Computed values

* m-ZrO₂, Ti–N defect pair (Ti_{Zr}–N_{O}), charge +2, spin 1/2, on the O site with 3 Zr at a mean 2.09 Å, about C1 symmetry, nucleus: Zr with 7 O at 2.02 to 2.29 Å, 3.07 Å from the atom with the most spin: PBEsol on HSE06 geometries (remark: hardly checked against measurements for such a metal; the isotropic part lacks core polarization) b(⁹¹Zr) (axial hf coupling, A∥ = a + 2b) -3.75 MHz
* near-interface trivalent silicon (two Si back bonds, one O back bond), HfO₂ on Si(001), 0.4 Å into the Si from interface 1, the upper (001) face of Si against HfO2, total charge 0, reaction: Si-H + HF → Si-F + H2: r2SCAN + harmonic transition-state theory (remark: one path at one site in one model; only H's modes are counted; no tunnelling; not checked against measurements) KIE (k_H/k_D) of the forward reaction at 125 °C 2.3, KIE (k_H/k_D) of the forward reaction at 400 °C 1.7, KIE (k_H/k_D) of the reverse reaction at 125 °C 1.5, KIE (k_H/k_D) of the reverse reaction at 400 °C 1.7
* bare Ge(100), with buckled dimers (p(2×2)), In atom (in CH3In; bonded to C, and to 2 Ge of the surface) of the adsorbed product of the step InMe2* → InMe* + Me* (earlier: InMe3 dissociates at its bond to Me), coverage 0.78 per nm²: r2SCAN on r2SCAN+rVV10 geometries (remark: the product may have lower forms) Bader charge on In in the ground state 0.71 e, Bader charge of In with the core hole (hole charge included) 0.79 e, core-hole-induced increase in the adsorbate's Bader electron count (overestimates CT) 0.74
* cubic Co (Fm-3m), unsupported (111) film with a thickness of 4 nm, made, 20-layer slab: RPBE on rescaled PBEsol geometries (remark: not checked against measurements) per-atom excess energy E_exc vs. bulk (0 K) 0.063 eV atom⁻¹, energy relative to bulk, normalised to the nominal surface area (T = 0 K) 1.84 J/m^2
* uncovered (111) face of platinum, C atom (in C5H5Co; bonded to H, 2 C and Co; one of 5 alike) of the adsorbed product of the step Co(C5H5)(CO)* → Co(C5H5)* + CO* (earlier: CoCp(CO)2 dissociates at its bond to CO), surface coverage 0.94 nm⁻²: PBEsol ΔSCF on r2SCAN+rVV10 geometries (remark: not checked against measurements; the program warned about the relaxation's electronic state; the product may have lower forms) core-level C 1s binding-energy shift (relative to C bonded to H, 2 C and Co in gaseous CoCp(CO)2, after adding the adsorbate-free surface's work function) -1.19 eV
* reaction of NH₂OH, via its O atom, with the MoO₃ cluster model MoO₂(OH)-OMoO₂OH that breaks the Mo–O bond in aqueous solution, 3 additional explicit water molecules, 1 M etchant, pathway in which the metal first binds the incoming group: LC-ωPBE-D3(BJ)/SMD//B3LYP-D4 (remark: this method missed its lab check; includes the metal's uptake of water; the metal may hold too few waters; forms with a further bridge, which can be much lower, were left out) relative Gibbs energy of TS1 (Mo-O bond forming and H transfer, 25 °C, separated reactants taken as zero) -13.6 kJ mol⁻¹, Gibbs free energy of the intermediate (bond intact, new non-water ligand on the metal) relative to the separated reactants at 25 °C -33.8 kJ mol⁻¹, Gibbs free energy of TS2 (Mo–O bond cleavage) relative to the separated reactants at 25 °C 2.2 kJ mol⁻¹, Gibbs energy ΔG of the post-reactive complex relative to the reactants at infinite separation (25 °C) -8.7 kJ mol⁻¹
* amorphous In2O3, In atom (neighbours O at 1.99, 2.08, 2.11, 2.23 and 2.36 Å; nearest metal In at 3.24 Å; 2.27 Å from the defect) at an O vacancy (charge +2; the missing O was bonded to 3 In; nearest metals In at 2.3 Å, In at 2.3 Å, In at 2.6 Å, In at 3.0 Å and In at 3.5 Å): HSE06 ΔSCF on r2SCAN geometries (remark: not checked against measurements; a learned potential made the glass; includes a lasting rearrangement of the glass; without the cell's charged background, about 0.2 eV higher per unit of positive charge) ΔE_B(In 3d) with respect to the pristine-film In average 0.18 eV
* wurtzite GaN, vacancy–As defect pair (V_{N}–As_{N}), spin-polarized, total moment 0 μB at charge state +3 and 1 μB at charge state +2, not the lowest-energy structure but a metastable one at charge state +2: HSE06 hybrid DFT (remark: one charge is never the lowest (negative U); such energies were too low in their lab check) photon energy of vertical emission on electron capture at charge +3, if radiative 1.75 eV, vertical optical ionization energy, hole to the valence band, initial charge state +3 1.46 eV